Calculated properties

Ti6Al2O [#225] was studied in r²SCAN, where its total magnetic moment per atom equals 0.0 μB/atom.
Within HSE, pyrochlore La2Hf2O7 [Fd-3m] is found to have a total magnetic moment per atom of 0.0 μB/atom.
Zr4Os2N [Fd-3m] was studied in r²SCAN, where its total magnetic moment per atom equals 0.0 μB/atom.
Within r2SCAN+U, rhombohedral FeF3 [R-3c] is found to have a total magnetic moment per atom of 0.0 μB/atom.
Within r²SCAN, Na2Ag5Zn5 [#47] is found to have a total magnetic moment per atom of 0.0 μB/atom.
Within r²SCAN, Nb4Zn2C [#227] is found to have a total magnetic moment per atom of 0.0 μB/atom.
Within r²SCAN, NaCu2Ga [#166] is found to have a total magnetic moment per atom of 0.0 μB/atom.
Within r2SCAN+rVV10, InGaSnO5 [P2/m] is found to have a total magnetic moment per atom of 0.0 μB/atom.
Within r2SCAN+rVV10, LiCa3Sn3 [C2/m] is found to have a total magnetic moment per atom of 0.0 μB/atom.
Ac7Pt5Tl [#63] was studied in r²SCAN, where its total magnetic moment per atom equals 0.0 μB/atom.
Within r2SCAN+rVV10, Sc6IrO12 [#148] (remark: the magnetic order is undecided) is found to have a total magnetic moment per atom of 0.2 μB/atom.
Within r²SCAN, Ca3Si8P14 [#14] is found to have a total magnetic moment per atom of 0.0 μB/atom.
Within HSE, MoO(SO4) [P4/n] (remark: the magnetic order is undecided) is found to have a total magnetic moment per atom of 0.0 μB/atom.
BaGeN2 [Pbca] was studied in HSE, where its total magnetic moment per atom equals 0.0 μB/atom.
Nb4As3 [#63] was studied in GGA-PBEsol, where its total magnetic moment per atom equals 0.0 μB/atom.
Ba3MgO4 [Pnma] was studied in r2SCAN+rVV10, where its total magnetic moment per atom equals 0.0 μB/atom.
KNdPdO3 [#12] was studied in r²SCAN (remark: 4f moments left out), where its total magnetic moment per atom equals 0.0 μB/atom.
ZrTi2O [#9] was studied in r²SCAN, where its total magnetic moment per atom equals 0.0 μB/atom.
Within r2SCAN+rVV10, Ag2SnTe2Se [#36] is found to have a total magnetic moment per atom of 0.0 μB/atom.
Within r²SCAN, CrTi2F9 [#164] (remark: the magnetic order is undecided) is found to have a total magnetic moment per atom of 0.1 μB/atom.
ordered Mn2Ga0.5Al0.5 [#2] was studied in r²SCAN, where its total magnetic moment per atom equals 0.0 μB/atom.
NbCu [#63] was studied in r2SCAN+rVV10, where its total magnetic moment per atom equals 0.0 μB/atom.
HfSe [#187] was studied in r2SCAN+rVV10, where its total magnetic moment per atom equals 0.0 μB/atom.
Within r2SCAN+rVV10, AuScO2 [P63/mmc] is found to have a total magnetic moment per atom of 0.0 μB/atom.